First-principles data

formula & space group & case & method & remark & result \\
\hline
Hf5AlSn2 & C2/c, #15 & - & optB86b-vdW & - & density of states within about 0.4 eV of the Fermi energy 0.846 states/eV per atom \\
HfIr5Al4 & P4/mmm, #123 & Ag-for-Ir substitution (13-fold site), site fraction 1/20 & HSEsol & - & density of states within about 0.4 eV of the Fermi energy 0.148 states/eV per atom \\
Co11IrPd12 & P3m1, #156 & - & HSE & doubtful: the cells may be in different spin or electronic states, so their differences needn't come from the stated change & density of states within about 0.4 eV of the Fermi energy 0.326 states/eV per atom; spin polarization near E_F -30.07 %; max. atomic spin moment m_s 2.393 μ_B \\
HfTaV2Ge2 & P4mm, #99 & neutral missing Hf atom, 24-atom supercell & v2-sregTM & - & density of states within about 0.4 eV of the Fermi energy 0.532 states/eV per atom \\